Computed values

Crystal	Symmetry	System	Method	Remark	Calculated band gap [eV]	experiment
tetragonal CaPtPdGe2	#119	-	HSE12	-	0.00	-
YMoN3	P21/m	(010) surface, 5.4 Å film	HSE06	-	2.12	-
BaCa2Mg	-	(110) surface slab, around 12 Å in thickness, indices relative to the ordered structure's axes, outermost Ca exchanged for La	HSEsol	-	0.00	-
rhombohedral ScCl	#166	ultrathin sheet, 3-layer-thick film	HSE06+D3(BJ)	-	0.00	-
RbErO2	R-3m	-	HISS	-	5.71	-
Ta4CoSi	I422	(100) surface, 9.2 Å film	HSE06	-	0.00	-
orthorhombic HfNb2P	#63	(010) surface plane, film 4.9 angstroms in thickness	TM	-	0.00	-
tetragonal Pb4SnSSe4	#87	(100) surface plane, film 9.5 angstroms in thickness	r2SCAN	-	1.19	-
tetragonal TiV3	#129	-	PBEsol	-	0.00	-
monoclinic CuHgO2	#12	(010) surface plane, film 4.5 angstroms in thickness	HSE06	-	1.25	-
monoclinic Ga2Al2NP3	#8	-	r2SCAN	-	0.69	-
tetragonal Ca4PbTe5	#139	(100) surface plane, film 9.0 angstroms in thickness	HSE06	-	1.90	-
TaPt2Se3Te3	Cm	(010) surface, 5.8 Å film	HSE06	-	0.00	-
trigonal Ti4Nb3Pt2	#164	(0001) surface plane, film 8.4 angstroms in thickness	LDA	-	0.00	-
rhombohedral SrVO3	#166	-	SCAN+rVV10	-	0.00	-
triclinic SnGe2SiSe7S	#1	-	LAK	-	2.46	-
cubic Ra2LuMoO6	#225	(110) surface plane, film 5.9 angstroms in thickness	HISS	-	0.00	-
tetragonal ScTi4In5	#123	(110) surface plane, film 8.5 angstroms in thickness	PBEsol+DMFT	-	0.00	-
Sc2CoAs	Amm2	(110) surface, 7.8 Å film	PBEsol	doubtful: the gap is so narrow that the bands may be crossed or inverted	0.10	-
TbPt2In	P63/mmc	-	HISS	-	0.00	-
hexagonal Y2CS	#194	(11-20) surface plane, film 5.5 angstroms in thickness	HSE06	-	0.89	-
orthorhombic Ag3Cu7	#47	-	HSE12s	-	0.00	-
ScHf5C6	C2/m	-	HSE06	-	0.00	-
monoclinic Sr2Pb4I11Br	#6	-	DD-r2SCANH	-	3.68	-
hexagonal ZrCuAl	#189	-	HSE06	-	0.00	-
tetragonal BaAg2Zn2	#139	(100) surface plane, film 9.4 angstroms in thickness	r2SCAN+SOC	-	0.00	-
tetragonal Nb4CrSi3	#140	(101) surface plane, film 8.8 angstroms in thickness	HSE06	-	0.00	-
orthorhombic Mg2GeO4	#70	(001) surface plane, film 10.8 angstroms in thickness	HISS	-	5.56	Mg2GeO4 (spinel, Fd-3m): optical gap 5.1 eV (film, spectroscopic ellipsometry)
tetragonal MgWO4	#88	-	HSE06	-	4.42	MgWO4 (wolframite, P2/c): band gap 4.06 eV (direct, optical absorption)
monoclinic Ta5WC6	#12	(100) surface plane, film 14.1 angstroms in thickness	HSE06	-	0.00	-
Co5Pt6Cu	Cmmm	(010) surface, 11.4 Å film	r2SCAN	-	0.00	-
tetragonal Sr2MgZn	#123	(110) surface plane, film 11.0 angstroms in thickness	r2SCAN	-	0.00	-